At the ωB97M-V/SMD//B3LYP-D4 with no outer waters level, aqueous [Bi(C2H5NO2)(OH)(H2O)3]²⁺ (distorted pentagonal pyramidal, singlet, ligand bound by 2 carboxyl O, protonated at amine N; ligand, in any protonation state: glycinate) shows an energy of the highest occupied molecular orbital of -10.741 eV, a lowest virtual orbital energy εL (possibly a diffuse state) of 0.558 eV, a continuum solvation energy of -868.0 kJ mol⁻¹ and a dipole moment μ about the centre of mass of 14.94 D.

According to HSE06 (relaxed in HSE06), O2 as a molecular interstitial in an amorphous oxide with cation composition In:Ga = 1:1 (mean over sites beside voids) (remark: a learned potential made the glass; not checked against measurements, and a related check on crystals missed) has an effective Hubbard correlation energy U of the defect of 0.20 eV.

At the B2GP-PLYP-D3(BJ)//ωB97X-D3(BJ) level, the gas-phase dissociative electron attachment e⁻ + SiMe(OEt) → Si(OEt) + CH3⁻ (remark: not checked against measurements) shows a thermodynamic threshold energy at 0 K of 3.10 eV.

According to r²SCAN, an O vacancy (charge +1; the missing O was bonded to 1 In and 2 Ga; nearest metals In at 1.7 Å, Ga at 1.8 Å, Ga at 2.3 Å, Ga at 3.2 Å and Ga at 3.6 Å) in a-InGaZnO4 at a low density of 4.75 g/cm³ (remark: not checked against measurements; a learned potential made the glass; this form is never the stable one in HSE06) has a standard deviation σ of the entire In, Ga and H hyperfine pattern in ESR of 180.4 mT, a standard deviation σ of the entire In, Ga and H hyperfine pattern in ESR after removing the nucleus with the largest contribution of 57.5 mT and a participation ratio P of the spin distribution (~170-atom cell, whole cell = 1) of 0.053.

According to r2SCAN+rVV10 with HSE06 band edges, a substitutional Ag impurity at the W site (AgW) in 2H-WS2 (space group P63/mmc) (remark: a lower state may be missing) has a lowest stable net charge of -2 e.

At the PBEsol ΔSCF on r2SCAN+rVV10 geometries level, an F atom (in CF; bonded to C) of reacted CF2 (split into CF (on Al and N) and F (on Al)) on bare AlN(10-10) (coverage 1.08 per nm²) (remark: not checked against measurements; other products may be lower) shows a F 1s XPS chemical shift referenced to the F atom bonded to C in the free CF2 molecule of -4.50 eV.

According to PBE0-D3(BJ)//ωB97X-D3(BJ), the gas-phase dissociative electron attachment e⁻ + CH2=NH → H2CN + H⁻ (parent molecule: methanimine) (remark: not checked against measurements) has a thermodynamic threshold energy at 0 K of 2.99 eV.

According to r2SCAN+rVV10//rev-vdW-DF2, the reaction IrCp(CO)* → Ir(CO)* + (Cp)* on Ir(111) (remark: the same calculation in rev-vdW-DF2 missed its lab check) has an energy barrier for the surface reaction from the adsorbed initial state of 0.50 eV.

At the a collision-limit estimate on ωB97M(2)//PBE0-D3(BJ) level, the gas-phase reaction WO2(OiPr)2 → WO2(OiPr) + OiPr (remark: not checked against measurements) shows a log10 of an upper bound on the high-pressure rate constant in s⁻¹ at 200 °C of -30.3, a log10 of an upper bound on the high-pressure rate constant in s⁻¹ at 300 °C of -21.4 and a log10 of an upper bound on the high-pressure rate constant in s⁻¹ at 400 °C of -15.1.

At the r2SCAN+rVV10 level, the etch step (*O)2SiF2 + CH2F2(g) → (*O)SiF3 + *OCH2F (CH2F2 breaking the Si-O back bond; once the site has reacted with 1 HF) on amorphous SiO2 with 4.1 OH per nm² (at the Si that starts bonded to F at 1.57, F at 1.58, O at 1.60 and O at 1.61 Å, whose 1.61 Å bond breaks, 1.45 nm² cell) (remark: one patch of a glass that a learned potential made; one site of one small amorphous model; the surface is metastable, as it has a lower form) shows a ΔE_ZPE, adsorbed reactant to TS of -0.05 eV, a zero-point correction to the barrier measured from the separated reactants of -0.03 eV, a ΔE_ZPE of adsorption into the pre-reaction state of 0.02 eV and a ZPE(product) − ZPE(separated reactants) of 0.04 eV.

According to rev-vdW-DF2, dissociation of adsorbed AlF3 into AlF2* and F* on Al-terminated Al3Ti(110) (remark: this method puts whole depositions too far uphill) has a reaction energy at infinite separation of the adsorbed species of 0.53 eV.

According to rev-vdW-DF2, *CH3C(O)CHO → *CH3C(CH)O + *O over Cu(111) has a C-O bond length in the transition state (breaking bond) of 2.05 Å, a TS imaginary mode frequency with a frozen slab (absolute value) of 367 cm-1, a Q_ads^TS (Bader, net) of -1.20 e and an E_ZPE(TS) − E_ZPE(IS) of -0.06 eV.

At the scalar-relativistic MP2 level, an isolated N⁰–Sb⁰ atom pair (lowest electronic state found, head-on collision, by centre-of-mass energy) (remark: not checked against measurements) shows a minimum internuclear distance at a collision energy of 1000 eV of 0.4528 Å and a minimum internuclear distance at a collision energy of 3000 eV of 0.2891 Å.

According to HSE, the complex formed by a N-site vacancy and a substitutional Al impurity at the Si site (VN–AlSi) in β-Si3N4 (charge +1, spin 1/2, on the N site with 3 Si at a mean 1.73 Å, about Cs symmetry) (remark: this charge is never the stable one) has a total aluminum spin population of 0.09 electrons, a total nitrogen spin population of 0.34 electrons and a total silicon spin population of 0.57 electrons.

At the r²SCAN level, Al on Hf's site next to interstitial H in monoclinic HfO2 (space group P21/c) (net spin 1 μB at charge -1 and 0 μB at charge -2, in a metastable form at charge -1) (remark: one charge is never the lowest (negative U); it has rearranged away from the named sites; this method missed its lab check) shows an ε(2−/−) − Ev of 2.05 eV and an Ec − ε(2−/−) of 2.54 eV.

According to r2SCAN ΔSCF on r2SCAN+rVV10 geometries, a Cl atom (in Cl3Hf; bonded to Hf; one of 3 alike) of the adsorbed product of the step O-H* + HfCl4 → O-HfCl3* + HCl on Si(100)-(2×1) slab with one OH at the same end of every dimer in a row and one H at the opposite end (coverage 0.85 per nm²) (remark: its lab check passed, but had no case like this; the product may have lower forms) has a Cl 2p3/2 core-electron binding energy (CEBE) from the adsorbate-free substrate's vacuum level on a scale anchored to one measured line of 203.59 eV.

At the r2SCAN+rVV10 level, HexSH adsorbed on 4H-SiC(0001), with one OH on each top Si atom (coverage 0.56 per nm², intact) (remark: not checked against measurements; an idealized termination) shows an adsorption energy E_ads (negative = exothermic) of -0.62 eV.

According to transition-state theory on PBEsol, an isolated Mo adatom on Ru(0001) with 25% Pb in the top layer (remark: not checked against measurements; the adatom is metastable, as it's lower once it enters or rearranges the surface; the added element's arrangement is assumed; the prefactor is assumed, and may be tenfold off) has an exchange rate per path with a surface atom at 25 °C of 3.2e-16 s⁻¹, an exchange rate per path with a surface atom at 100 °C of 1.4e-10 s⁻¹, an exchange rate per path with a surface atom at 250 °C of 0.00039 s⁻¹ and an exchange rate per path with a surface atom at 400 °C of 1.4 s⁻¹.

According to ωB97X-D3(BJ), the reactant adduct in the vapor-phase protolysis step ZnCl2 + HCOOH → Zn(HCOO)Cl + HCl (singlet) has a d(H–Cl) for the bond formed by the reaction of 2.04 Å and a H–Cl Mayer BO (bond made in the reaction) of 0.17.

According to r²SCAN, H interstitial close to the Si(001)/Si3N4 interface (1.3 Å into the amorphous Si3N4 from interface 2, bonded to 1 N at charge +1, bonded to 1 Si at charge -1) (remark: one site in one model; a lower state of another sort isn't counted; the defect moves or rebonds away from this site; its depth differs with its charge; the same calculation in HSE06 missed its lab check) has a defect effective U parameter centered on charge state 0 of -2.66 eV.

At the r²SCAN level, a Zn atom (bonded to 4 O; 3.49 Å from the defect) at interstitial H (charge -1; as H on metal; nearest metals Ga at 1.5 Å, Ga at 2.3 Å, Zn at 2.5 Å, Zn at 3.0 Å and Ga at 3.1 Å) in amorphous InGaZnO_x (In/Ga/Zn molar ratio 1/1/4) (remark: such values missed their lab check; a learned potential made the glass; usually not the lowest form at this charge) shows a zinc-67 quadrupolar coupling C_Q of 24.1 MHz and an asymmetry parameter of the nuclear quadrupole interaction of 0.72.

At the PBE0-D3(BJ)//ωB97X-D3(BJ) level, dissociative ionization of gaseous NbFCl2 into NbCl2 + F⁺ + 2 e⁻ by electron impact (remark: not checked against measurements) shows a thermodynamic threshold energy at 0 K of 23.16 eV.

At the r2SCAN+rVV10 level, H2S on pristine β-Mo2N-type tetragonal W2N(001) (coverage 0.68 per nm², intact) (remark: this method missed its lab check; the clean slab may have lower forms; the surface is metastable, as it has a lower form; at best metastable, as a reacted form is lower in r2SCAN+rVV10; a bond of the surface opens) shows an adsorption energy E_ads (negative = exothermic) of -1.17 eV.

At the RPBE on rescaled r2SCAN geometries level, He trapped at a vacancy of Ni in NiSi (space group Pnma) (remark: not checked against measurements) shows a log₁₀(N_vac/N_host) for a trapped He fraction of 0.5 at T = 100 °C of -22.9, a log₁₀(N_vac/N_host) for a trapped He fraction of 0.5 at T = 400 °C of -12.9 and a log₁₀(N_vac/N_host) for a trapped He fraction of 0.5 at T = 800 °C of -8.3.